First-principles data

K2MgTe2 (Ibam), Sb_Te by r²SCAN+rVV10, against HSE06's band edges -> defect's donor level, below the conduction-band bottom 2.86 eV, dopant's acceptor level above the valence-band top 1.58 eV, defect's deepest level, from the nearer band edge 1.58 eV
Ba2AgInTe4 (I-42m), H_i by r²SCAN, against HSE06's band edges -> defect's donor level, below the conduction-band bottom 0.53 eV, defect's acceptor level, above the valence-band top 1.23 eV, defect's deepest level, from the nearer band edge 0.53 eV
Ba2InSbTe5 (Cmc21), H_i by r²SCAN+rVV10, against HSE06's band edges -> defect's donor level, below the conduction-band bottom 0.46 eV, defect's acceptor level, above the valence-band top 0.72 eV, defect's deepest level, from the nearer band edge 0.46 eV
marshite (copper(I) iodide), H_i by r²SCAN, against HSE06's band edges -> defect's donor level, below the conduction-band bottom 2.59 eV, interstitial hydrogen's acceptor level above the valence-band top 1.12 eV, defect's deepest level, from the nearer band edge 1.12 eV
YBiCl6 (Fdd2), Ca_Y by r²SCAN+rVV10, against HSE06's band edges -> defect's donor level, below the conduction-band bottom 5.14 eV, dopant's acceptor level above the valence-band top 1.25 eV, defect's deepest level, from the nearer band edge 1.25 eV
Al2TeS2 (I41md), P on S's site by r²SCAN+rVV10, against HSE06's band edges -> defect's donor level, below the conduction-band bottom 3.32 eV, dopant's acceptor level above the valence-band top 0.83 eV, defect's deepest level, from the nearer band edge 0.83 eV
LiSrCuSe2 (Pnma), H_i by r²SCAN+rVV10, against HSE06's band edges -> defect's donor level, below the conduction-band bottom 1.43 eV, defect's acceptor level, above the valence-band top 0.93 eV, defect's deepest level, from the nearer band edge 0.93 eV
lutetium(III) telluride (R-3), H_i by r²SCAN, against HSE06's band edges -> defect's donor level, below the conduction-band bottom 1.01 eV, defect's acceptor level, above the valence-band top 0.59 eV, defect's deepest level, from the nearer band edge 0.59 eV
CdIr2Se4 (Fd-3m), H_i by r²SCAN, against HSE06's band edges -> defect's donor level, below the conduction-band bottom 0.61 eV, interstitial hydrogen's acceptor level above the valence-band top 1.07 eV, defect's deepest level, from the nearer band edge 0.61 eV
Rb2BeS2 (Ibam), P_S by r²SCAN+rVV10, against HSE06's band edges -> defect's donor level, below the conduction-band bottom 2.94 eV, dopant's acceptor level above the valence-band top 1.93 eV, defect's deepest level, from the nearer band edge 1.93 eV
layered cesium antimony iodide, H_i by r²SCAN+rVV10, against HSE06's band edges -> defect's donor level, below the conduction-band bottom 0.92 eV, interstitial hydrogen's acceptor level above the valence-band top 0.92 eV, defect's deepest level, from the nearer band edge 0.92 eV
Ca3Mg2Bi2Te2 (R-3m), H_i by r²SCAN, against HSE06's band edges -> defect's donor level, below the conduction-band bottom 1.19 eV, defect's acceptor level, above the valence-band top 0.37 eV, defect's deepest level, from the nearer band edge 0.37 eV